Calculated properties

r²SCAN predicts that Fe5Rh6Zn (Immm) has a magnetization of 1.64 T and a spin polarization ratio at the Fermi level of -72 %. r²SCAN predicts that Ta5Ga3 (I4/mcm) has a ρ × λ (worst axis) of 21.0 ×10⁻¹⁶ Ω m². r²SCAN gives La<sub>3</sub>FeSn (#221) a shear modulus of 33.9 GPa, a Young's modulus of 84.7 GPa, a Poisson's ratio ν of 0.25, a crystal density of 6.87 g/cc, a bulk modulus B of 56.5 GPa and an A^U of 0.19. r²SCAN+U gives Sr4Fe3O10 (I4/mmm) a L* value of 52, a CIELAB a* (+ red, − green) of 3, a yellowness (b*) of -14 and a CIELAB chroma C* of 14.